Simulation summary

At the r2SCAN level, an In atom (with a share of the trapped electrons; neighbours O at 2.12, 2.15, 2.18 and 2.29 Å; nearest metal Ga at 2.66 Å; 1.68 Å from the defect) at an O vacancy holding one H (charge -1; as H on metal; the missing O was bonded to 3 In and 1 Zn; nearest metals Ga at 1.6 Å, In at 1.7 Å, In at 2.4 Å, Zn at 3.0 Å and In at 3.6 Å) in non-crystalline In–Ga–Zn oxide with [In]:[Ga]:[Zn] = 2:1:1 (remark: such values missed their lab check, which had only other elements; a learned potential made the glass; metals trap two of the electrons, and in HSE06 such forms are almost never as stable as charge +1) shows a C_Q(¹¹⁵In) of -205 MHz and a η (EFG) of 0.52. According to PBE0-D3(BJ) on r²SCAN+rVV10 geometries, the reaction Y-O + HF → Y-F + H-O of one molecule with one Y-O bond in Y2O3 in non-crystalline form (one typical site with d(Y–O) = 2.25 Å, CN(attacked Y) = 6 O, CN(leaving O) = 4 Y, ∠Y–O–Y = 97°, 100° and 149° to this bond) (remark: a learned potential made the glass; the molecule falls apart with no barrier; the attacked bond doesn't fully break) has a theoretical supercell band gap at Γ in the product state of 6.03 eV. According to ωB97M-V/SMD//B3LYP-D4, H3O⁺-mediated Si–N bond hydrolysis in Si(NH2)3–NHSi(CH3)3 (SiCN cluster model) in aqueous solution (explicit solvation by 3 further H2O, 1 mol dm⁻³ etchant, by an associative mechanism) (remark: this method missed its lab check) has a Gibbs free energy of association of the separated reactants into the reactant complex at 25 °C of -27.6 kJ mol⁻¹, a Gibbs free energy of the first transition state (Si-O bond formation) relative to the separated reactants at 25 °C of -13.7 kJ mol⁻¹, a ΔG of the first intermediate (adduct) vs. separated reactants at 25 °C of -15.6 kJ mol⁻¹, a relative free energy of the second transition structure (H transfer) at 25 °C, with the sum of the isolated reactants set to zero of -2.2 kJ mol⁻¹, a G_rel of intermediate 2 (adduct, 25 °C, reference: reactants at infinite separation) of -4.4 kJ mol⁻¹ and a G(TS3, 2 H transfers) − ΣG(isolated reactants) at 25 °C of -2.4 kJ mol⁻¹. At the LC-ωPBE-D3(BJ)/SMD//B3LYP-D4 level, the aqueous cleavage of the B-N bond of B(OH)2-NHB(NH2)2 (a cluster model of boron nitride) by OH⁻ (explicit solvation by 3 further H2O, 1 mol dm⁻³ etchant, by an associative mechanism) (remark: this method missed its lab check) shows a Gibbs free energy of association of the separated reactants into the reactant complex at 25 °C of 7.3 kJ mol⁻¹, an activation free energy ΔG‡ from the isolated reactants to TS1 at 25 °C (H transfer with formation of the B-O bond) of 67.1 kJ mol⁻¹, a ΔG of the first intermediate (adduct) vs. separated reactants at 25 °C of 27.9 kJ mol⁻¹, a relative free energy of the second transition structure (H transfer) at 25 °C, with the sum of the isolated reactants set to zero of 38.9 kJ mol⁻¹, a G_rel of intermediate 2 (adduct, 25 °C, reference: reactants at infinite separation) of 25.6 kJ mol⁻¹ and a ΔG‡ for B-N bond cleavage via TS3 measured from the separated reactants at 25 °C of 42.1 kJ mol⁻¹.